Simulation summary

## monoclinic Nb10C7 (space group C2/m), dilute Ge impurity
DFT-r2SCAN results
E_sol(Ge_C): 2.50 eV
solution energy of Ge on the C site at saturation: 3.62 eV
volume change per Ge atom substituting for C: 11.9 Å^3

## trigonal Fe2Co3Ga (space group P-3m1), (01-11) face
DFT-r2SCAN results
surface formation energy: 2.61 J/m2

## monoclinic BaZrF6 (space group P21/c)
r2SCAN+rVV10 results
ΔH_f: -4.22 eV per atom

## Sr2SiS4 (space group P21/m)
r2SCAN+rVV10 results
separation between the STH level and the top of the valence band: 1.83 eV
stabilisation energy of the self-trapped hole relative to the delocalised hole: 0.56 eV

## tetragonal CdP2, (112) face
DFT-r2SCAN results
surface formation energy: 0.67 J/m2

## tetragonal CaBeO2 (space group I-42d)
DFT-HSE06 results
calculated E_g (direct): 6.74 eV

## orthorhombic ZrPdSn (space group Pnma)
DFT-r2SCAN results
B_0: 131 GPa

## orthorhombic VFe4 (space group Fmmm), (117) face
DFT-r2SCAN results
surface formation energy: 2.70 J/m2

## tetragonal YTaPt6 (space group P4/mmm), Be interstitial (Be_i)
DFT-r2SCAN results
binding energy for single-Be insertion: -0.98 eV
ΔV_rel(Be_i): 11.5 Å^3
net cell magnetic moment change ΔM for one added Be atom: 0.00 μB

## monoclinic Sc6CN2 (space group C2/m), Cl interstitial (Cl_i)
DFT-r2SCAN results
binding energy for single-Cl insertion: 3.03 eV
ΔV_rel(Cl_i): 12.3 Å^3
net cell magnetic moment change ΔM for one added Cl atom: 0.00 μB

## Pb2CrO5 (space group C2/m)
DFT-r2SCAN results
magnetic moment per atom: 0.00 μ_B/atom

## cubic PaTc2Sn (space group Fm-3m)
DFT-r2SCAN results
density: 12.20 g/cm^3
formation energy ΔE_cp relative to the most competing phases: 84 meV atom⁻¹
cohesive energy: 5.78 eV per atom
DOS at E_F: 0.71 per eV per atom